DFT-LDA gives a (010)-oriented film of titanium monosilicide (roughly 8 angstroms thick) a calculated band gap of 0.00 eV.

HSE06 hybrid DFT predicts that a neutral zirconium monovacancy (site 1 of 4) in Ga4Zr8CN3 in P-3m1 (48 atoms/cell) has a density of states within about 0.4 eV of the Fermi level of 0.290 states/eV per atom.

AM05 gives ordered InP0.25As0.75 in Pmn2_1 a calculated gap between filled and empty levels of 0.000 eV.

r²SCAN+SOC gives a rhodium dopant on a titanium site (3-fold site) in Ti8C5 in R-3m (1 in every 16 substituted) a substitution energy of 1.09 eV.

r²SCAN+D3(BJ) gives the NbRhO4(001) surface in P2/c (10.2 Å thick layer) a calculated band gap of 0.61 eV.

r2SCAN meta-GGA predicts that Ti5CsSe8 in C2/m has a lattice constant a of 19.13 Å, a lattice constant b of 3.652 Å and a lattice constant c of 9.253 Å.

rVV10 predicts that a freestanding sheet of Te2Se in R3m (1L nanosheet) (remark: doubtful) has an electron affinity of 5.18 eV.

SevenNet-0 (machine-learned potential) predicts that the CoIr(11-20) surface in P-6m2 (4.0 Å thick layer) has a surface energy of 2.62 J/m².

HSE06 hybrid DFT predicts that a tin dopant on a thallium site in HCuTlSeO5 in P2_1/m (1 in every 4 substituted) (remark: not the ground state) has a calculated widest gap near the Fermi level of 2.264 eV, a calculated gap between filled and empty levels of 0.316 eV, a net spin moment of the cell of 3 μB and a largest spin moment on one atom of 0.779 μB.

DFT-LDA predicts that Rb2ScSbTe4 in P2/m has an electron effective mass of 0.19 electron masses.

DFT (PBEsol) gives the (110) surface of Ag3SiTe4 in Pmn21 (11.3 Å film) a density of states within about 0.2 eV of the Fermi level of 0.486 states/eV per atom.

BEEF-vdW gives a (110) film of MnPt2Al (about 12 Å thick) (remark: not the ground state) a density of states within about 0.2 eV of the Fermi level of 0.433 states/eV per atom, a spin polarisation near the Fermi level of -19.57 % and a largest spin moment on one atom of 4.114 μB.

HSE06 hybrid DFT gives the (110) surface of IrNi3CuAl5 in P4mm (6.2 Å film) a density of states within about 0.2 eV of the Fermi level of 0.340 states/eV per atom.

optPBE-vdW gives sulfur trioxide in P2_1/c a calculated widest gap near the Fermi level of 5.415 eV and a calculated gap between filled and empty levels of 5.415 eV.

r2SCAN meta-GGA predicts that a strontium dopant on a barium site in Zn2Rh2Ba in I4/mmm (1 in every 5 substituted) has a density of states within about 0.4 eV of the Fermi level of 0.486 states/eV per atom.

HSE03 predicts that a gadolinium dopant on a molybdenum site in AlB2-type molybdenum diboride (1 in every 8 substituted) has a density of states within about 0.4 eV of the Fermi level of 0.375 states/eV per atom, a spin polarisation near the Fermi level of -1.30 %, a net spin moment of the cell of 6.452 μB and a largest spin moment on one atom of 6.946 μB.

r2SCAN meta-GGA predicts that the PdCo4Hf5(101) surface in P4/mmm (9.2 Å thick layer) (remark: doubtful) has a magnetic moment of 0.48 μB per atom.

HSE06 hybrid DFT gives a hydrogen dopant on an oxygen site (3-fold site) in AlLaGeO5 in C2/c (1 in every 20 substituted) (remark: doubtful: it includes the strain energy of another functional's geometry) a substitution energy of 6.54 eV.

MACE-MPA-0 (machine-learned potential) predicts that Ni7Y2 in R-3m has a volume of 14.2 Å³ per atom.

HSE06 hybrid DFT gives a hafnium dopant on a tin site in kesterite SnZnCuAgSe4 (1 in every 4 substituted) a substitution energy of -2.27 eV.

DFT (PBEsol) gives the ordered CdSe0.4Te0.6(100) surface in Imm2 (9.0 Å thick layer) a surface energy of 0.28 J/m².

r2SCAN meta-GGA gives Ti3NiAg2Al15 in Cm a density of 4.079 g/cm³, a mean distance to the nearest neighbour of 2.714 Å, a lattice constant a of 5.019 Å, a lattice constant b of 8.696 Å, a lattice constant c of 15.44 Å and a β of the conventional cell of 96.27 °.

HISS gives Ni2PdCo3 in P4/mmm a calculated band gap of 0.00 eV.

AM05 predicts that AuPtTi in P4/nmm has a density of states within about 0.2 eV of the Fermi level of 0.428 states/eV per atom.

DFT-LDA predicts that a sheet of CoCl3 in R-3 (1 layer) has a hole mass (harmonic mean over directions) of 2.985 m_e.

PET-OMAD-S (machine-learned potential) gives ordered Ga0.7Al0.3 in C2/m (remark: doubtful: it relaxed to a cell whose proportions differ from the given one's by over 8%) a shear modulus (Hill average) of 6.30 GPa, a Young's modulus (Hill average) of 18.26 GPa, a Poisson's ratio (Hill average) of 0.450, a longitudinal speed of sound in a polycrystal of 3.534 km/s, a transverse speed of sound in a polycrystal of 1.066 km/s and an elastic Debye temperature of 140.5 K.

PBEsol+SOC gives a (001)-oriented film of Nb2Ta (≈10 Å thick, Nb → Hf substitution at the outermost Nb sites) (remark: doubtful) a density of states within about 0.2 eV of the Fermi level of 1.225 states/eV per atom.

OFR2 predicts that LaIr2Al3 in Cmcm has a density of states within about 0.4 eV of the Fermi level of 0.465 states/eV per atom.

HISS+SOC predicts that the (010) surface of MgCdZn3Te5 in Cm (6.6 Å film) (remark: doubtful: the step to a band edge, which was taken from another method's bands, may not hold here) has an electron affinity of 3.31 eV.

r²SCAN+rVV10 gives a tellurium dopant on an arsenic site in chalcopyrite zinc silicon arsenide in I-42d (1 in every 16 substituted) a substitution energy of 1.50 eV.

HSE06 hybrid DFT predicts that a neutral O interstitial in SrCoO6At in P312 (27-atom cell) (remark: doubtful) has a calculated widest gap near the Fermi level of 1.755 eV.

r2SCAN meta-GGA predicts that a calcium dopant on an yttrium site in AlScYMg in F-43m (1 in every 8 substituted) has a density of states within about 0.4 eV of the Fermi level of 0.607 states/eV per atom.